Simulation summary

hybrid DFT (HSE06) predicts that Si substitutional at the Ga site of freestanding single-layer GaS (remark: such sites, shapes and spins missed their lab check) has a N_↑ − N_↓ (q = -1) of 0.0 Bohr magnetons, a nearest-neighbor distance of the Si atom (to S) in the -1 charge state of 2.22 Å and a Si Bader charge, charge state -1 of 0.83 e. hybrid DFT (HSE06) gives a Si_2O≡Si• defect near the interface of the La-doped HfO2/SiO2/Si(001) stack (at a depth of 0.4 Å in Si, measured from interface 4 between its lower (001) face and SiO2) (remark: one site in one model) a spin-only total magnetic moment of the supercell, charge state -1 of 0.00 Bohr magnetons, a length of the shortest bond formed by the Si atom, with O, charge state -1 of 1.716 Å and an intrinsic atomic orbital (IAO) partial charge of Si in charge state -1 of 0.23 e. hybrid DFT (HSE06) gives O vacancy in the vicinity of the a-In3GaZn2O8/a-HfO2 interface (interface 1, depth 1.1 Å into a-HfO2, CN(Hf) = 2, CN(Zn) = 1) (remark: one site in one model) a spin-only total magnetic moment of the supercell, charge state +2 of 0.00 Bohr magnetons and a shortest interatomic distance across the vacant site, Zn-Hf, for charge state q = +2 of 3.01 Å. hybrid DFT (HSE06) predicts that V_O + N near the interface of a-SiO2 on a-InGaZnO4 (distance from interface 1 into the amorphous InGaZnO4: 0.8 Å) (remark: one site in one model) has a spin-only total magnetic moment of the supercell, charge state 0 of 1 Bohr magnetons, a length of the shortest bond formed by the N atom, with Si, charge state 0 of 1.781 Å, an intrinsic atomic orbital (IAO) partial charge of N in charge state 0 of -0.68 e and a peak single-atom spin from Hirshfeld population analysis, on N, in the 0 charge state of 0.79 Bohr magnetons. hybrid DFT (HSE06) gives interstitial H near the interface of HfO2 on Si(001) (7.9 Å into the Si from interface 2, the lower (001) face of Si against HfO2, bonded to 2 Si at charge +1, bonded to 1 Si at charge -1) (remark: one site in one model; its depth differs with its charge) a spin-only total magnetic moment of the supercell, charge state +1 of 0.00 Bohr magnetons, a length of the shortest bond formed by the H atom, with Si, charge state +1 of 1.593 Å and an intrinsic atomic orbital (IAO) partial charge of H in charge state +1 of -0.13 e. RPBE-D3(0) on r2SCAN+rVV10 geometries predicts that a single Si atom on a freestanding h-BN monolayer with one N vacancy (TS for traversing the defect, its two faces distinct once relaxed, one named upper by convention) has a magnetic moment from the integrated net spin density of 1 Bohr magnetons. HSE06-D3(BJ) on r2SCAN+rVV10 geometries gives one O2 molecule on free-standing pristine monolayer 1H-MoS2 (in its physisorption well) a magnetic moment from the integrated net spin density of 2 Bohr magnetons and a calculated gap between the highest occupied and lowest unoccupied states at Γ for a sheet supercell of 81 atoms of 2.17 eV. hybrid DFT (HSE06) gives hydrogen interstitial close to the amorphous Al2O3/amorphous InGaZnO4 interface (5.2 Å inside a-Al2O3 from interface 2, coordinated by 1 O (q = +1) or 1 Al (q = -1)) (remark: one site in one model) a spin-only total magnetic moment of the supercell, charge state +1 of 0.00 Bohr magnetons, a length of the shortest bond formed by the H atom, with O, charge state +1 of 0.967 Å and an intrinsic atomic orbital (IAO) partial charge of H in charge state +1 of 0.42 e. hybrid DFT (HSE06) gives substitutional As on an In site near the Al2O3/InAs(001) interface with In-terminated InAs (6.8 Å into the InAs from interface 1, the upper cation-terminated (001) face of InAs against Al2O3, at a site bonded to 4 As) (remark: one site in one model) a spin-only total magnetic moment of the supercell, charge state 0 of 0.00 Bohr magnetons, an As–As bond length, the shortest bond of the As atom, in charge state 0 of 2.526 Å and an intrinsic atomic orbital (IAO) partial charge of As in charge state 0 of 0.22 e. HSE06+D3(BJ) predicts that an O vacancy near the interface of amorphous HfO2 on monolayer WSe2 (3.5 Å into the amorphous HfO2 from interface 2, at a site bonded to 4 Hf) (remark: one site in one model) has a spin-only total magnetic moment of the supercell, charge state +1 of 1 Bohr magnetons, a minimum hafnium–hafnium separation across the vacancy in the +1 charge state of 3.13 Å and a peak single-atom spin from Hirshfeld population analysis, on Hf, in the +1 charge state of 0.39 Bohr magnetons. hybrid DFT (HSE06) predicts that N on S's site in free-standing monolayer 1T-ZrS2 (remark: a carrier spreads over the cell; such sites, shapes and spins missed their lab check) has a N_↑ − N_↓ (q = 0) of 1 Bohr magnetons, a nearest-neighbor distance of the N atom (to Zr) in the 0 charge state of 2.04 Å and a N Bader charge, charge state 0 of -1.59 e. hybrid DFT (HSE06) gives a regular Si-Si bond with added 2 F near the interface of SiO2 on Si(001) (model 3) (1.6 Å from interface 1 on the Si side) (remark: one site in one model) a spin-only total magnetic moment of the supercell, charge state 0 of 0.00 Bohr magnetons. hybrid DFT (HSE06) gives an N vacancy near the pseudomorphic Al0.25Ga0.75N/GaN(0001) interface (interface 1: Ga-polar GaN(0001) in contact with Al0.25Ga0.75N, site 6.0 Å into Al0.25Ga0.75N with 1 Al and 3 Ga neighbours) (remark: one site in one model) a spin-only total magnetic moment of the supercell, charge state +1 of 0.00 Bohr magnetons and a minimum gallium–gallium separation across the vacancy in the +1 charge state of 3.17 Å. hybrid DFT (HSE06) predicts that silicon in place of carbon close to where SiO2 meets the polar surfaces of the 4H polytype of SiC (4H-SiC(0001)/SiO2, Si face, interface 1, 1.1 Å inside the SiC, site coordination 4 Si) (remark: one site in one model) has a spin-only total magnetic moment of the supercell, charge state 0 of 0.00 Bohr magnetons, a Si–Si bond length, the shortest bond of the Si atom, in charge state 0 of 2.169 Å and an intrinsic atomic orbital (IAO) partial charge of Si in charge state 0 of -0.32 e. hybrid DFT (HSE06) gives an O vacancy near the interface of ZrO2/SiO2 on Si(001) (2.2 Å into the amorphous SiO2 from interface 1, the upper (001) face of Si against SiO2, at a site bonded to 2 Si) (remark: one site in one model) a spin-only total magnetic moment of the supercell, charge state +1 of 1 Bohr magnetons, a minimum silicon–silicon separation across the vacancy in the +1 charge state of 2.93 Å and a peak single-atom spin from Hirshfeld population analysis, on Si, in the +1 charge state of 0.61 Bohr magnetons. hybrid DFT (HSE06) gives interstitial hydrogen close to the interface between Al2O3 and GaN(0001) (depth 1.3 Å in GaN from interface 1 between Ga-face (0001) GaN and Al2O3, coordinated by 1 N at q = +1, by 1 Ga at q = -1) (remark: one site in one model; its depth differs with its charge) a spin-only total magnetic moment of the supercell, charge state -1 of 0.00 Bohr magnetons, a length of the shortest bond formed by the H atom, with Ga, charge state -1 of 1.768 Å and an intrinsic atomic orbital (IAO) partial charge of H in charge state -1 of -0.20 e. hybrid DFT (HSE06) gives O vacancy in the vicinity of the a-In2O3/a-HfO2 interface (within a-In2O3, 6.5 Å beyond interface 2, first shell of 4 In) (remark: one site in one model) a spin-only total magnetic moment of the supercell, charge state +2 of 0.00 Bohr magnetons and a minimum indium–indium separation across the vacancy in the +2 charge state of 3.31 Å. hybrid DFT (HSE06) predicts that Sn_Ga + H near the interface of amorphous Al2O3 on amorphous InGa3Zn2O8 (distance from interface 1 into the amorphous InGa3Zn2O8: 6.3 Å) (remark: one site in one model) has a spin-only total magnetic moment of the supercell, charge state 0 of 0.00 Bohr magnetons. hybrid DFT (HSE06) gives aluminum adatom on a free-standing trigonal-prismatic (2H) WS2 monolayer (remark: such sites, shapes and spins missed their lab check) a N_↑ − N_↓ (q = +1) of 0.0 Bohr magnetons, a nearest-neighbor distance of the Al atom (to S) in the +1 charge state of 2.68 Å, an Al height above the top atomic layer in charge state +1 of 1.93 Å and an Al Bader charge, charge state +1 of 0.95 e. hybrid DFT (HSE06) predicts that Co_ad on free-standing ML h-BN (remark: such sites, shapes and spins missed their lab check) has a N_↑ − N_↓ (q = -1) of 2 Bohr magnetons, a nearest-neighbor distance of the Co atom (to B) in the -1 charge state of 2.19 Å and a Co Bader charge, charge state -1 of -0.43 e. hybrid DFT (HSE06) predicts that an O vacancy with added 2 H near the interface of Si4O5N2 on Si(001) (distance from interface 1 into the amorphous Si4O5N2: 0.3 Å) (remark: one site in one model; the passivant doesn't stay bonded at the defect) has a spin-only total magnetic moment of the supercell, charge state +2 of 0.00 Bohr magnetons. hybrid DFT (HSE06) predicts that an N dangling bond (backed by two Si) with added H near the interface of SiO2 on Si3N4 (distance from interface 1 into the amorphous Si3N4: 0.4 Å) (remark: one site in one model) has a spin-only total magnetic moment of the supercell, charge state 0 of 0.00 Bohr magnetons. hybrid DFT (HSE06) gives Ti_Ga + H near the interface of amorphous HfO2 on amorphous InGa3Zn2O8 (distance from interface 1 into the amorphous InGa3Zn2O8: 3.0 Å) (remark: one site in one model) a spin-only total magnetic moment of the supercell, charge state +2 of 0.00 Bohr magnetons. hybrid DFT (HSE06) gives carbon occupying one nitrogen site in a single layer of β-ZrNCl in vacuum (remark: such sites, shapes and spins missed their lab check) a N_↑ − N_↓ (q = +2) of 1 Bohr magnetons, a nearest-neighbor distance of the C atom (to N) in the +2 charge state of 1.41 Å, a C Bader charge, charge state +2 of -0.73 e, a N_↑ − N_↓ (q = +1) of 0.0 Bohr magnetons, a nearest-neighbor distance of the C atom (to N) in the +1 charge state of 1.56 Å and a C Bader charge, charge state +1 of -1.18 e. hybrid DFT (HSE06) predicts that N on S's site in free-standing monolayer 1T-PtS2 (remark: such sites, shapes and spins missed their lab check) has a N_↑ − N_↓ (q = +1) of 0.0 Bohr magnetons, a nearest-neighbor distance of the N atom (to Pt) in the +1 charge state of 2.02 Å, a N Bader charge, charge state +1 of -0.61 e, a N_↑ − N_↓ (q = 0) of 1 Bohr magnetons, a nearest-neighbor distance of the N atom (to Pt) in the 0 charge state of 2.07 Å and a N Bader charge, charge state 0 of -0.67 e. hybrid DFT (HSE06) gives an Ga3≡N• dangling bond near the Al2O3/Al0.25Ga0.75N(0001) interface (1.2 Å inside Al0.25Ga0.75N from interface 2, Al2O3/Al0.25Ga0.75N on the (000-1) N face) (remark: one site in one model) a spin-only total magnetic moment of the supercell, charge state -1 of 0.00 Bohr magnetons, a length of the shortest bond formed by the N atom, with Ga, charge state -1 of 1.864 Å and an intrinsic atomic orbital (IAO) partial charge of N in charge state -1 of -0.91 e. r2SCAN+rVV10 gives unsupported defect-free hexagonal BL SiO2 carrying a single neon atom (in its well within the opening) a magnetic moment from the integrated net spin density of 0.00 Bohr magnetons. hybrid DFT (HSE06) predicts that H interstitial near the interfaces of Hf0.5Zr0.5O2 on SiO2 on Si(001) (interface 1 (upper (001) face of Si, against SiO2), 6.5 Å deep in Si, 2 bonded Si neighbours when charged +1, 1 when charged -1) (remark: one site in one model) has a spin-only total magnetic moment of the supercell, charge state -1 of 0.00 Bohr magnetons, a length of the shortest bond formed by the H atom, with Si, charge state -1 of 1.723 Å and an intrinsic atomic orbital (IAO) partial charge of H in charge state -1 of -0.25 e. hybrid DFT (HSE06) predicts that O vacancy in the vicinity of the a-In3GaZn2O8/a-Al2O3 interface (within a-Al2O3, 1.2 Å beyond interface 1, first shell of 3 Al) (remark: one site in one model) has a spin-only total magnetic moment of the supercell, charge state 0 of 0.00 Bohr magnetons and a minimum aluminum–aluminum separation across the vacancy in the 0 charge state of 2.75 Å. hybrid DFT (HSE06) gives Ge on W's site in free-standing monolayer 2H-WSe2 (remark: the spin is unsure; such sites, shapes and spins missed their lab check) a N_↑ − N_↓ (q = +1) of 1 Bohr magnetons and a N_↑ − N_↓ (q = 0) of 2 Bohr magnetons. hybrid DFT (HSE06) gives a Ga dangling bond back-bonded to three N atoms near the interface of SiO2 on the polar faces of GaN (0.7 Å inside GaN from interface 1, SiO2/GaN on the (0001) Ga face) (remark: one site in one model) a spin-only total magnetic moment of the supercell, charge state +1 of 0.00 Bohr magnetons, a length of the shortest bond formed by the Ga atom, with N, charge state +1 of 1.851 Å and an intrinsic atomic orbital (IAO) partial charge of Ga in charge state +1 of 0.98 e. HSE06+D3(BJ) predicts that an O vacancy near the interface of amorphous HfO2 on monolayer WS2 (6.1 Å into the amorphous HfO2 from interface 1, at a site bonded to 3 Hf) (remark: one site in one model) has a spin-only total magnetic moment of the supercell, charge state +2 of 0.00 Bohr magnetons and a minimum hafnium–hafnium separation across the vacancy in the +2 charge state of 3.63 Å.